DFT results

- bare AlN(10-10), C atom (in C3H9Si; bonded to 3 H and Si; one of 2 alike) of the adsorbed product of the step SiMe3(NMe2) → SiMe3* + NMe2*, coverage 1.08 per nm²: r²SCAN ΔSCF on r²SCAN+rVV10 geometries (remark: its lab check passed, but had no case like this; the product may have lower forms) BE(C 1s) relative to E$_{vac}$ of the surface prior to adsorption (single-line experimental calibration) 288.69 eV
- Cu2O(100) with 5.6 bridging OH per nm² (a model of copper's native oxide), reaction Mo(cht)(CO)3 → Mo(cht)(CO)2* + CO (Mo(cht)(CO)3 = tricarbonyl(cycloheptatriene)molybdenum), 1.43 nm² cell: r²SCAN+rVV10 Bader charge of the reacting O atom at the transition state -1.19 e, Bader charge of the reacting Mo atom at the transition state 1.43 e, Bader charge of the reacting C atom at the transition state 0.94 e
- HfO$_2$ (polar orthorhombic, No. 29) doped with La and Nb on 6.25% and 6.25% of the cation sites respectively, stress-free, one quasi-random Hf28La2Nb2O64 cell, single domain, axis 1 the long one and 3 along the polarization as counted from fluorite: r²SCAN (remark: not checked against measurements) elastic stiffness coefficient c11 (Voigt notation) 332 GPa, elastic stiffness coefficient c22 (Voigt notation) 392 GPa, elastic stiffness coefficient c33 (Voigt notation) 380 GPa, elastic stiffness coefficient c23 (Voigt notation) 130 GPa, elastic stiffness coefficient c13 (Voigt notation) 99 GPa, elastic stiffness coefficient c12 (Voigt notation) 131 GPa
- α-cristobalite SiO2(101) with 4.9 F per nm², ligand transfer F* + In(CH3)3 → CH3* + InF(CH3)2, which hands CH3 to a top Si atom (originally bonded to 3 O and 1 F), 1.63 nm² cell: r²SCAN+rVV10 zero-point correction to the activation barrier from the adsorbed state 0.02 eV, ZPE correction to E$_{TS}$ (referenced to separated reactants) 0.06 eV, change in zero-point energy on adsorption, before reaction 0.03 eV, ZPE(separated products) − ZPE(separated reactants) 0.03 eV
- surface reaction AlHCl_ads → AlH_ads + Cl_ads on Al$_3$Sc(111), Al/Sc termination: optB88-vdW//rev-vdW-DF2 (remark: the same calculation in rev-vdW-DF2 missed its lab check) activation energy from the adsorbed reactant 0.29 eV
- ZrO$_2$ (polar orthorhombic, No. 29) doped with Lu and Ta on 3.12% and 3.12% of the cation sites respectively, stress-free, one quasi-random Zr30LuTaO64 cell, single domain, axis 1 the long one and 3 along the polarization as counted from fluorite: r²SCAN (remark: not checked against measurements) elastic stiffness coefficient c11 (Voigt notation) 347 GPa, elastic stiffness coefficient c22 (Voigt notation) 385 GPa, elastic stiffness coefficient c33 (Voigt notation) 377 GPa, elastic stiffness coefficient c23 (Voigt notation) 125 GPa, elastic stiffness coefficient c13 (Voigt notation) 100 GPa, elastic stiffness coefficient c12 (Voigt notation) 133 GPa
- *SiBr$_3$Cl → *SiBr$_2$Cl + *Br on NbSi$_2$(10-12) (Si-terminated): rev-vdW-DF2 (remark: this method missed its lab check) activation energy from the adsorbed reactant 0.27 eV, transition-state level on the energy profile, with the gas-phase reactant as zero -0.23 eV
- amorphous Al2SiO5, reaction Si-O + H2O → Si-OH + H-O of one molecule with one Si-O bond, at one 1.6 Å bond picked as typical, with the attacked Si bonded to 4 O, and the leaving O to 2 Si at an angle of 137° to the bond: r²SCAN+rVV10 (remark: barely checked against measurements; a learned potential made the glass; other bonds change too; probably about 0.2 eV too low, to judge by coupled cluster on molecules; the search is unsure in glasses with a metal; the attacked bond doesn't fully break; a higher saddle may lie on the way) saddle-point energy (isolated molecule + pristine glass taken as zero) 1.55 eV
- aqueous cleavage of the Si-O bond of Si(OH)2-O in the ring Si(OH)2O(SiH2O)2 (a cluster model of strained SiO2) by water, 3 further explicit waters, in pure water, associative path: r²SCAN-D4/SMD//B3LYP-D4 (remark: this method missed its lab check; the change with temperature is unreliable) log10 of the pseudo-first-order Eyring rate constant per bond in s⁻¹ at 80 °C in pure water 1.2, log10 of the pseudo-first-order Eyring rate constant per bond in s⁻¹ at 160 °C in pure water 1.7
- dissociative ionization of gaseous IrOBr$_3$ into IrBr$_3$ + O⁺ + 2 e⁻ by electron impact: r²SCAN-D4//ωB97X-D3(BJ) (remark: not checked against measurements) 0 K thermochemical threshold energy 18.01 eV
- Pt/o-Hf$_{0.5}$Zr$_{0.5}$O$_2$/Pt stack in short circuit ((001)-oriented Pca2_1 film, (110)-oriented metal), 8 cation planes thick, ordered alloy, fcc Pt strained to fit the film, abrupt single-domain model, polarization counted from cubic fluorite, polarized from bottom to top, with one O moved from the film's outermost layer into the electrode at the bottom interface, one per 79 Å², neutral cell, planes counted from the interface that the polarization points away from: r²SCAN+rVV10 (remark: not checked against measurements; the electrode is strained by up to 5.7%; an electrode reconstructed; the defect is spread over several sites) layer-averaged cation Bader charge (cation layer 7) 2.67 e, layer-averaged cation Bader charge (cation layer 8) 2.51 e
- acetylacetone (enol) adsorbed on Co(0001), with a full layer of H in fcc hollows, coverage 1.19 per nm², intact: rev-vdW-DF2 (remark: not checked against measurements) adsorption energy E$_{ads}$ (negative = exothermic) -0.55 eV
- wurtzite ZnO (space group P63mc), Ge on Zn's site, charge +2: r²SCAN (remark: such values missed their lab check) average change in oxygen 1s binding energy from its perfect-crystal value for 4 atoms 1.8 Å from the defect center (initial-state approximation) 2.00 eV, initial-state O 1s core-level binding energy shift relative to the pristine crystal for an atom 3.2 Å from the defect center 0.90 eV
- Cr3Si-type trimolybdenum silicide, (110) top surface, current in that plane and perpendicular to [001], single crystal with fully diffuse surfaces: r²SCAN + a Boltzmann size-effect model (remark: not checked against measurements; its bulk resistivity comes from a calculation that missed its lab check) square-wire resistivity at 295 K and 5 nm linewidth 30.6 μΩ cm, square-wire resistivity at 295 K and 10 nm linewidth 21.6 μΩ cm, square-wire resistivity at 295 K and 20 nm linewidth 17.1 μΩ cm
- low-density a-InGaZnO$_4$ model with ρ = 5.53 g·cm⁻³, Ga atom (bonded to 5 O; 2.97 Å from the defect) at interstitial H (charge -1; as a hydroxyl; nearest metals Zn at 2.3 Å, Zn at 2.4 Å, Ga at 3.0 Å, In at 3.0 Å and Zn at 3.0 Å): r²SCAN (remark: not checked against measurements; a learned potential made the glass; metals trap two of the electrons, and in HSE06 such forms are almost never as stable as charge +1; includes a lasting rearrangement of the glass; without the cell's charged background, about 0.2 eV higher per unit of positive charge; with the core hole its sign may differ) Ga 1s binding energy shift without final-state effects, relative to the Ga average in the defect-free film -0.03 eV, initial-state Ga 1s core-level shift (CLS) from the same atom's binding energy in the pristine structure -0.19 eV
- ionizing electron–Co(CO)$_2$(NO)(OH$_2$) collision producing Co(CO)$_2$(OH$_2$) + NO⁺ + 2e in the gas phase: r²SCAN-D4//ωB97X-D3(BJ) (remark: not checked against measurements) 0 K thermochemical threshold energy 12.01 eV